Computed values

RPBE on r2SCAN geometries gives interstitial Fe (Fe_i) diffusion in TaN (P-6m2) a Fe magnetic moment at the saddle point of 0.72 μB.
LAK on r2SCAN geometries gives a Zn atom (bonded to 4 O at 1.94 to 2.05 Å) (the lower in coupling of 2 such) in a-InZnO (In:Zn = 1:2) (defect-free, quenched sample 5) (remark: such values missed their lab check; a learned potential made the glass) a ⁶⁷Zn C_Q of -20.4 MHz.
r2SCAN+rVV10 predicts that EtSH adsorbed on chlorinated α-Al2O3(0001), with 5.1 terminal Cl and 5.1 bridging OH per nm² (coverage 0.73 per nm², intact) (remark: not checked against measurements) has a binding energy to the surface (negative if bound) of -0.62 eV.
r²SCAN gives P on O's site in β-Ga2O3 (C2/m) (on the O site with 3 Ga neighbours at a mean 1.87 Å, net spin 1 μB at charge +2 and 0 μB at charge +1, in a metastable form at charge +2) (remark: one charge is never the lowest (negative U); such energies were too low in their lab check) a vertical transition energy for radiative electron capture, initial charge state +2 of 1.66 eV.
RPBE//rev-vdW-DF2 predicts that the surface step TiI4* + SiCl3* → TiI3* + SiCl3I* at the Si-terminated (021) surface of C49-phase TiSi2 (axes a < c < b) (remark: the surface itself rearranges; the barrier may be too low, as DFT didn't follow the whole path) has an E_a relative to separately adsorbed reactants of 1.32 eV.
rev-vdW-DF2//r2SCAN+rVV10 predicts that the reaction P (second layer) + Si (top layer) → P (top layer) + Si (second layer) (direct exchange between the top two layers; the two bonded atoms swap places directly, with no adatom or vacancy to help) on clean strained Si(001)-(2×1), ε_∥ = −1.5% (2.29 nm² cell) (remark: not checked against measurements; a higher saddle may lie on the way; its electronic state is in doubt) has a reaction barrier, largest energy increase from a minimum to a saddle of 1.24 eV and a reverse reaction barrier, largest minimum-to-saddle-point rise of 1.80 eV.
LAK on r2SCAN geometries gives an O atom (bonded to 1 In and 3 Zn; 3.98 Å from the defect) at an O vacancy holding two H (charge +2; as one H on metal and a hydroxyl; the missing O was bonded to 2 Ga and 1 Zn; nearest metals Ga at 1.8 Å, Ga at 1.9 Å, Zn at 2.6 Å, Zn at 3.2 Å and Ga at 3.4 Å) in a-InGaZnO (In:Ga:Zn = 1:3:6) (remark: such values missed their lab check; a learned potential made the glass) a C_Q (e²qQ/h) of ¹⁷O of 2.06 MHz.
r2SCAN ΔSCF gives a hydroxyl's O at interstitial H (charge +1) in amorphous Ga-Zn oxide (Ga:Zn = 1:2) (remark: a learned potential made the glass; without the cell's charged background, about 0.2 eV higher per unit of positive charge; most sites include a lasting rearrangement of the glass) a mean shift in O 1s core-electron binding energy (ΔCEBE) across 27 sites, measured from the oxygen average in the defect-free film of 1.33 eV, an O 1s core-level binding energy shift relative to the O average in the defect-free film (minimum over 27 sites) of 0.57 eV, a highest of 27 site-resolved oxygen 1s binding-energy shifts, with the oxygen mean in the defect-free film taken as zero of 2.35 eV, an O 1s core-level binding energy shift relative to the O average in the defect-free film, averaged over the 7 sites bonded to 1 Ga and 1 Zn of 1.20 eV, an O 1s core-level binding energy shift relative to the O average in the defect-free film, averaged over the 6 sites bonded to 1 Ga and 2 Zn of 1.56 eV and a site-averaged O 1s CLS in 2-fold zinc coordination (3 sites, site BE minus mean O BE in the defect-free film) of 0.66 eV.
ωB97X-D3(BJ) gives Hf(CH3O)(OH)3 + H2O → Hf(OH)4 + CH3OH (gas-phase protonolysis) a ΔS‡(298 K, 1 bar) relative to separated reactants on the singlet surface of -176.1 J/(mol K) and a ZPE(TS) − ΣZPE(isolated reactants) for the singlet path of 5.0 kJ/mol.
HSE06 on r2SCAN geometries predicts that an H atom (neighbours Ga at 1.57 Å (which has 3 O), Zn at 1.82 Å (4 O); nearest O at 2.29 and 2.56 Å) at interstitial H (charge -1; as H on metal; nearest metals Ga at 1.6 Å, Zn at 1.8 Å, Ga at 2.9 Å, Ga at 3.2 Å and In at 3.4 Å) in a-InGaZnO (In:Ga:Zn = 3:2:1) (remark: such values missed their lab check, which had only other elements; a learned potential made the glass; usually not the lowest form at this charge) has a ²H C_Q of 0.079 MHz and an electric field gradient asymmetry parameter of 0.32.
r2SCAN+rVV10 predicts that an unsupported (10-10) film of hexagonal (P-3m1) La2O3, 4 cation layers thick (indexed on a 3.9 × 3.9 × 6.1 Å cell, 2×1 cell, with 2 HF taken up on each face per 48 Å² cell) (remark: not checked against measurements) has a ⟨d_M–F⟩ for surface μ_2-F of 2.38 Å, an average net atomic charge (Bader) of surface fluorine with 2 cation neighbors of -0.81 e, a ⟨d_M–O⟩ for surface μ_4-O of 2.38 Å, an average net atomic charge (Bader) of surface oxygen with 4 cation neighbors of -1.35 e, a ⟨d_M–O⟩ for surface μ_5-O of 2.61 Å and an average net atomic charge (Bader) of surface oxygen with 5 cation neighbors of -1.40 e.
ωB97M-V//ωB97X-D3(BJ) gives gaseous VO(OEt)3 (name: triethoxooxovanadium) an O 2p contribution to the hole orbital after ionisation without geometry relaxation of 79 %, a C 2p contribution to the hole orbital after ionisation without geometry relaxation of 13 %, a H 1s contribution to the hole orbital after ionisation without geometry relaxation of 6 % and an rms radius of the hole orbital for vertical ionization of 2.3 Å.
rev-vdW-DF2 gives a MoSe2/WSe2/MoSe2 trilayer with AbA BcB CbC stacking (bottom to top) (sites lettered from the bottom, anions in capitals, strained to a common lattice) (remark: not checked against measurements; sensitive to the choice of valence shells) an E_b per interface of 22.67 meV/Å².
DD-PBE0 on HSE06 geometries predicts that a pair made of a monovacancy and an interstitial Li atom in Si (charge +1, spin 1, about C3v symmetry, nucleus: Si with 4 Si at 2.35 to 2.39 Å, 6.68 Å from the atom with the most spin, mean of 3 alike) has a Voronoi spin population of the atom of -0.008 electrons.
r2SCAN ΔSCF on r2SCAN+rVV10 geometries predicts that a surface Cu atom (bonded to O; 3.0 Å below the adsorbate-free surface's top heavy atom; one of 3 alike) beside reacted GaEt3 (split into C4H10Ga (on O) and C2H5CuO (with CuO from the slab, with no bond to the surface)) on clean (111) surface of Cu2O (coverage 0.81 per nm²) (remark: its lab check passed, but had no case like this; another termination may be more stable; the surface is metastable, as it has a lower form; includes a rearrangement of the slab; its calibration, in a metal, may not carry over; other products may be lower; less sure for a transition metal in a compound) has an E_B(Cu 2p3/2) (adsorbate-free surface E_vac = 0, calibrated to one experimental line) of 937.36 eV.
ωB97X-D3(BJ) predicts that the entrance-channel complex of the gas-phase Ga(C2H5)3 + PH3 → Ga(C2H5)2(PH2) + C2H6 protolysis (singlet) has a hydrogen–carbon distance for the bond that the reaction forms of 3.69 Å and a Mayer bond order of the new H–C bond made by the reaction of 0.00.
rev-vdW-DF2 predicts that the band of the wag of CH2 bonded to C and N (mixed with the twist of CH2 bonded to C and N; 2 modes per cell) at the reacting site after the step O-SiMe3* + SiH2(NEt2)2 → O-SiH2(NEt2)* + SiMe3(NEt2) (earlier: SiMe3(NMe2) binds at O-H and loses NMe2 as HNMe2) on hydroxylated α-cristobalite SiO2(101) (single silanols, 4.9 OH/nm²) (1.6 nm² cell) (remark: not checked against measurements; the product may have lower forms) has an integrated IR absorption intensity per cell, polarised along the surface normal of 4.8 km/mol.
CCSD(T)//ωB97X-D3(BJ) predicts that the gas-phase dissociative ionization e⁻ + Sc(tBu)Cl2 → Sc(tBu)Cl⁺ + Cl + 2 e⁻ (remark: not checked against measurements) has a 0 K thermochemical limit for the reaction of 11.20 eV.
transition-state theory on RPBE with PBEsol's prefactor predicts that the Al monomer at an A step (square microfacet) on Rh(111) (remark: the same calculation in r2SCAN+rVV10 missed its lab check on barriers) has a Γ_edge per path for hops along the step foot at 25 °C of 1300 s⁻¹, a Γ_edge per path for hops along the step foot at 100 °C of 120000 s⁻¹, a Γ_edge per path for hops along the step foot at 250 °C of 2e+07 s⁻¹ and a Γ_edge per path for hops along the step foot at 400 °C of 3.4e+08 s⁻¹.
RPBE-D3(0) on r2SCAN+rVV10 geometries gives one He atom on free-standing monolayer 1H-MoS2 with a vacancy of one Mo and all its six S neighbours (in its physisorption well) a magnetic moment from the integrated net spin density of 6 μB.
r2SCAN+rVV10 gives (Be, Zr)-codoped w-GaN with Be on 4.17% and Zr on 4.17% of cation sites (stress-free, one quasi-random Ga44Be2Zr2N48 cell, lowest unconstrained path found for polarization reversal in 48 formula units) a volume per cation site at the transition state of 23.17 Å3, a c/a ratio in the transition-state geometry of 1.637 and a calculated band gap E_g (at the transition state) of 2.3 eV.
r2SCAN+rVV10 with PBEsol's Born charges and ε∞ gives perovskite KTaO3 ((111) film at -2% biaxial strain, space group R-3m, pseudocubic axes a ≤ b ≤ c, single domain at 0 K and fixed strain) (remark: this method missed its lab check; the soft mode is very sensitive to the pseudopotentials) a mean static dielectric constant ε_0 of 110, a static out-of-plane permittivity of 139, a static k-value in the a direction of 110, a static permittivity ε_b of 110 and an ε_c(0) of 110.
r2SCAN+rVV10 gives one B atom on unsupported pristine monolayer MoS2 in the 1H phase (at the transition state for passing through) (remark: the top may be in a higher spin state; the top is a crossing of two spin states, not a saddle) a vertical distance from the central plane of the sheet of 1.07 Å, a QTAIM charge of B of 0.80 e, a m_B within the PAW augmentation sphere of 0.01 μB, a minimum guest-to-sheet boron–sulfur distance r_min of 1.88 Å, a minimum guest-to-sheet boron–molybdenum distance r_min of 2.29 Å and a largest atomic shift in the 2D host lattice of 0.23 Å.
BEEF-vdW on rev-vdW-DF2 geometries predicts that an ordered monolayer of the amine C6H7N (R-NH2 → RNH2*, R = phenyl) on bare Ta(110) (remark: this kind of calculation missed its lab check; at one density or more, not every molecule is bonded to the surface; at one density or more, a ring has leant over, and binds through its carbons) has a surface density that minimises the energy per adsorbed molecule (3.72, 4.35 and 5.21 compared) of 4.35 molecules/nm².
r2SCAN ΔSCF on r2SCAN+rVV10 geometries predicts that a surface Ti atom (bonded to 5 N, and to O of the adsorbate; 0.3 Å above the adsorbate-free surface's top heavy atom) beside intact adsorbed MoOCl4 on clean (100) surface of TiN (coverage 0.86 per nm²) (remark: its lab check passed, but had no case like this; partly dissociated, with a bond stretched by over 18%; may be in another magnetic state) has an initial-state contribution to the Ti 2p3/2 core-level shift relative to the substrate peak of 0.30 eV.
ωB97X-V predicts that the transition state of the gas-phase protolysis WCl6 + H2O2 → W(OOH)Cl5 + HCl (singlet path) has an abs(ν_imag) of 690 1/cm and a net charge of the first reactant fragment from Hirshfeld population analysis of -0.01 e.
r2SCAN on r2SCAN+rVV10 geometries predicts that the adsorbed product of the step CCTBA → CO* + C11H10Co2O5* (CCTBA dissociates at its Co-C bond) on clean Al(111) (coverage 0.91 per nm²) (remark: the product may have lower forms) has an electron work function (EWF) with adsorbate of 3.95 eV.
r²SCAN gives cleavage through a sheet of Cd on Ir sites in the (111) plane of Ir (Fm-3m) (3.91 Cd per nm² or 1 per 4 primitive cells of the plane, neutral cell, cut between atomic planes 2.22 Å apart) (remark: this method missed its lab check) an E_seg per Cd atom (bulk → relaxed cleavage surface, negative values weaken cohesion) of -1.49 eV and a relaxed (W_sep − W_sep,pure)/W_sep,pure of -18.5 %.
r2SCAN on HSE06 geometries predicts that a pair made of Si-site Mg and Si-site Mg in 4H-SiC (P63mc) (4H polytype, charge -1, spin 3/2, on the hexagonal site of Si and the quasi-cubic site of Si, about C1 symmetry, nucleus: C with 3 Si at 1.85 to 1.87 Å and 1 Mg at 2.17 Å, 3.52 Å from the atom with the most spin) (remark: in a test radical the isotropic part was over 25% off the all-electron value) has a ¹³C isotropic hyperfine parameter a_iso of 25.9 MHz and an anisotropic ¹³C HFC A_aniso (A∥ = A_iso + 2A_aniso) of 16.4 MHz.
rev-vdW-DF2 gives a bilayer of GaSe-type GaInSe2 (Se-In-Ga-Se from the bottom) on ZrSe2 in AbC AccA stacking (sites lettered from the bottom, anions in capitals, strained to a common lattice) (remark: not checked against measurements) a VBM relative to the vacuum level above of -5.607 eV and a conduction-band minimum (CBM) measured from the upper-surface vacuum level of -5.013 eV.
r²SCAN gives an O atom (bonded to 2 Ga and 1 Zn; 3.73 Å from the defect) at an O vacancy (charge 0; the missing O was bonded to 3 Ga; nearest metals Ga at 1.6 Å, Ga at 1.7 Å, Zn at 3.4 Å, Zn at 3.4 Å and Ga at 3.5 Å) in a-GaZnO (Ga:Zn = 2:1) (remark: such values missed their lab check; a learned potential made the glass; includes a lasting rearrangement of the glass) a C_Q (e²qQ/h) of ¹⁷O of 4.74 MHz and an electric field gradient asymmetry parameter of 0.17.
RPBE//r2SCAN+rVV10 gives the etch step Cl2(g) → Cl (on 1 Hf and 1 O) + Cl (on 2 Hf), with the surface's Hf-O formed, and Hf-O parted (Cl2 breaking its Cl-Cl bond) on bare monoclinic HfO2(001) (1.06 nm² cell) (remark: not checked against measurements; the surface is metastable, as it has a lower form) an adsorption energy of the reactant in the initial state, negative when bound of -0.11 eV and a reaction energy from the separated reactants to the product of -0.59 eV.